r2SCAN on HSE06 geometries run on monoclinic hafnium oxide, interstitial N atom (N(i)), charge +2, spin 1/2, about C1 symmetry, nucleus: O with 4 Hf at 2.08 to 2.26 Å, 2.42 Å from the atom with the most spin finished: nuclear quadrupole coupling constant of ¹⁷O = -1.14 MHz, local spin population from Voronoi analysis = 0.021 electrons
r2SCAN on HSE06 geometries run on low quartz (silica), Ge incorporated on the Si sublattice neighboring C incorporated on the Si sublattice (Ge(Si)–C(Si)), charge +1, spin 1/2, about C1 symmetry, nucleus: O with 2 Si at 1.60 to 1.62 Å, 2.57 Å from the atom with the most spin finished: nuclear quadrupole coupling constant of ¹⁷O = -4.89 MHz, local spin population from Voronoi analysis = 0.067 electrons
r2SCAN on HSE06 geometries run on α-Al2O3 (R-3c), Ga on Al's site, charge -1, spin 1/2, about C3 symmetry, nucleus: O with 3 Al at 1.81 to 1.92 Å, 2.26 Å from the atom with the most spin, mean of 3 alike (remark: this charge is never the stable one) finished: nuclear quadrupole coupling constant of ¹⁷O = 2.24 MHz, local spin population from Voronoi analysis = 0.038 electrons